Computed values

formula & system & method & remark & log10 of the net rate per site in s⁻¹, ignoring competing reactions (150 °C) & log10 of the net rate per site in s⁻¹, ignoring competing reactions (250 °C) & log10 of the net rate per site in s⁻¹, ignoring competing reactions (350 °C) \\
\hline
a-SiO$_{2}$ (4.1 OH/nm²) & reaction O-H* + Ni(dmap)2 → O-Ni(dmap)* + Hdmap (Ni(dmap)2 = bis(1-dimethylamino-2-propoxo)nickel) at a full inhibitor layer of (dimethylamino)trimethylsilane (bound by SiMe3(NMe2) + H* → SiC3H9* + C2H7N; 2.8 per nm²), surface cell area 1.45 nm², p = 10 Pa & transition-state theory on r2SCAN+rVV10 & not checked against measurements; crowded by its periodic images; from a constrained structure, not a true saddle; its electronic state is in doubt; one patch of a glass that a learned potential made; the final products' energy is unknown; the slab has a lower form; with estimated vibrations & -32.4 & -27.1 & -23.5 \\
Ru(0001) with a (2×2) overlayer of 0.25 ML O in hcp hollow sites & reaction Ru(tmm)(CO)3 → C7H5O3Ru* + H* (by C-H scission, on the surface's metal atoms; Ru(tmm)(CO)3 = tricarbonyl(trimethylenemethane)ruthenium) at a full inhibitor layer of aniline (bound by aniline → C6H6N* + ½ H2; 4.0 per nm²), surface cell area 1.76 nm², p = 10 Pa & transition-state theory on optB88-vdW//r2SCAN+rVV10 & not checked against measurements; an unconfirmed saddle; assumes that the H is carried off; includes a rearrangement of the surface; the inhibitors move aside, over an unknown barrier; with estimated vibrations & -18.2 & -15.3 & -13.3 \\